Simulation summary

| crystal | space group | theory | r2SCAN E_ads(N2, molecular) [eV] |
|---|---|---|---|
| (001)-oriented tetragonal YIn2 surface | I41/amd | r²SCAN | -0.48 |